First-principles data

With MACE-MPA-0 (machine-learned potential), we obtain for GaPO4 (space group I-4) a bulk modulus B of 24 GPa.